Crystal  Space group  Functional  Calculated smallest direct gap [eV]
K2S  Fm-3m  DFT (LDA)  2.442